S2 W1, sheet, +1.6% uniaxial strain in its plane, at right angles to a shortest lattice vector; PET-OMat-S (machine-learned potential); lowest Γ-point phonon frequency excluding acoustic modes (imaginary reported as negative): 283.4 cm-1
Co1 Ni1 Pd2 (Pmm2, No. 25); EAM (force field); bulk modulus B_0: 174 GPa
tsumoite (BiTe); PBE+D3(BJ); c44: 39.23 GPa; ν_H: 0.248
O2 Sc2 Se1 (I4/mmm, No. 139); rev-vdW-DF2; reciprocal of the direction-averaged inverse hole effective mass: 0.497 m_0